DFT results

compound  functional  remark  base-10 logarithm of the high-pressure limiting rate constant (in s⁻¹) at 200 °C  base-10 logarithm of the high-pressure limiting rate constant (in s⁻¹) at 300 °C  base-10 logarithm of the high-pressure limiting rate constant (in s⁻¹) at 400 °C
gas-phase reaction GeH3(NEtMe) → GeH4 + MeN=CHMe  transition-state theory on ωB97M-V//PBE0-D3(BJ)  not checked against measurements  -20.8  -14.7  -10.5
the gas-phase reaction InMe2(NEtMe) → InHMe2 + MeN=CHMe  transition-state theory on CCSD(T)//PBE0-D3(BJ)  not checked against measurements  -2.2  0.5  2.4
gas-phase reaction GaH2(OSiMe3) → GaH + SiMe3(OH)  transition-state theory on PBE0-D3(BJ)  not checked against measurements  -11.5  -7.1  -3.9
the gas-phase reaction Zr(vinyl)4 → ZrH(vinyl)3 + C2H2  transition-state theory on ωB97M(2)//ωB97M-V  not checked against measurements; the saddle lies below the separated products  -4.5  -1.4  0.8
the gas-phase reaction GaH2(NiPr2) → GaH2(NHiPr) + propene  transition-state theory on PBE0-D3(BJ)  not checked against measurements  -17.6  -12.1  -8.3
the gas-phase reaction SnMe3(OiPr) → SnHMe3 + Me2CO  transition-state theory on ωB97M-V//PBE0-D3(BJ)  not checked against measurements  -9.3  -5.4  -2.6
gas-phase reaction Lu(OEt)3 → Lu(OH)(OEt)2 + C2H4  transition-state theory on ωB97M-V//PBE0-D3(BJ)  not checked against measurements  -17.3  -11.9  -8.1
the gas-phase reaction GaH2(NCO) → GaH + HNCO  transition-state theory on PBE0-D3(BJ)  not checked against measurements  -12.3  -7.8  -4.5
the gas-phase reaction Pb(NEt2)2 → Pb(NHEt)(NEt2) + C2H4  transition-state theory on ωB97M-V//PBE0-D3(BJ)  not checked against measurements  -13.6  -8.9  -5.6
gas-phase reaction TaF4(OiPr) → TaHF4 + Me2CO  transition-state theory on ωB97M(2)//ωB97M-V  not checked against measurements; the saddle lies below the separated products  -6.0  -2.8  -0.5
the gas-phase reaction BH2(OMe) → BH3 + HCHO  transition-state theory on CCSD(T)//ωB97M-V  not checked against measurements  -12.7  -8.1  -4.8
gas-phase reaction SiH3(NHMe) → SiH2 + MeNH2  transition-state theory on ωB97M-V//PBE0-D3(BJ)  not checked against measurements  -19.1  -13.4  -9.5
the gas-phase reaction BCl2(OiPr) → BHCl2 + Me2CO  transition-state theory on ωB97M-V//PBE0-D3(BJ)  not checked against measurements  -9.5  -5.5  -2.7
gas-phase reaction CrO2(NMe2)2 → CrO2H(NMe2) + MeN=CH2  transition-state theory on CCSD(T)//PBE0-D3(BJ)  not checked against measurements  -9.9  -5.8  -3.0
the gas-phase reaction TeH(NiPr2) → TeH(NHiPr) + propene  transition-state theory on ωB97M(2)//PBE0-D3(BJ)  not checked against measurements  -16.5  -11.2  -7.5
the gas-phase reaction Sc(OiPr)3 → Sc(OH)(OiPr)2 + propene  transition-state theory on PBE0-D3(BJ)  not checked against measurements  -16.9  -11.6  -7.9
gas-phase reaction Zn(NEtMe)2 → ZnH(NEtMe) + MeN=CHMe  transition-state theory on r²SCAN-D4//PBE0-D3(BJ)  not checked against measurements  -4.5  -1.3  0.9
the gas-phase reaction ZnHBr → Zn + HBr  transition-state theory on CCSD(T)//PBE0-D3(BJ)  not checked against measurements  -15.9  -10.6  -6.9
gas-phase reaction Sc(nPr)3 → ScH(nPr)2 + propene  transition-state theory on PBE0-D3(BJ)  not checked against measurements; the saddle lies below the separated products  4.8  6.3  7.4
gas-phase reaction Si(NMe2)4 → SiH(NMe2)3 + MeN=CH2  transition-state theory on ωB97M(2)//PBE0-D3(BJ)  not checked against measurements  -24.3  -17.7  -13.1
the gas-phase reaction AlH2(SH) → AlH + H2S  transition-state theory on ωB97M-V//PBE0-D3(BJ)  not checked against measurements  -17.9  -12.4  -8.5
gas-phase reaction Mo(OtBu)6 → Mo(OH)(OtBu)5 + Me2C=CH2  transition-state theory on ωB97M-V//PBE0-D3(BJ)  not checked against measurements  -7.1  -3.5  -1.0
the gas-phase reaction AlH2(NEtMe) → AlH3 + MeN=CHMe  transition-state theory on CCSD(T)//PBE0-D3(BJ)  not checked against measurements; the saddle lies below the separated products  -3.6  -0.7  1.4
the gas-phase reaction SiHMe(OEt)2 → Si(OEt)2 + CH4  transition-state theory on PBE0-D3(BJ)  not checked against measurements  -24.8  -18.2  -13.4
the gas-phase reaction ZnMe(OiPr) → ZnHMe + Me2CO  transition-state theory on PBE0-D3(BJ)  not checked against measurements  -1.7  1.0  2.8
gas-phase reaction PH2(iBu) → PH3 + Me2C=CH2  transition-state theory on CCSD(T)//PBE0-D3(BJ)  not checked against measurements  -18.2  -12.6  -8.7
gas-phase reaction Zr(NMe2)3(NiPr2) → ZrH(NMe2)3 + iPrN=CMe2  transition-state theory on ωB97M(2)//PBE0-D3(BJ)  not checked against measurements; the saddle lies below the separated products  -4.6  -1.5  0.7
the gas-phase reaction TeH(NMe2) → Te + HNMe2  transition-state theory on PBE0-D3(BJ)  not checked against measurements; the products need a change of spin  -1.6  0.9  2.7
gas-phase reaction Mo(OMe)4 → MoH(OMe)3 + HCHO  transition-state theory on ωB97M(2)//PBE0-D3(BJ)  not checked against measurements; the saddle lies below the separated products; a ground state's spin is unsure; the products need a change of spin  3.0  4.9  6.2
gas-phase reaction Mg(iPr)2 → MgH(iPr) + propene  transition-state theory on ωB97M-V//PBE0-D3(BJ)  not checked against measurements  -1.7  0.9  2.8
the gas-phase reaction PH2(vinyl) → PH3 + C2H2  transition-state theory on ωB97M(2)//PBE0-D3(BJ)  not checked against measurements  -23.1  -16.8  -12.3
the gas-phase reaction Ti(NMe2)3(O2CH) → TiH(NMe2)3 + CO2  transition-state theory on ωB97M-V//PBE0-D3(BJ)  not checked against measurements  -6.0  -2.6  -0.2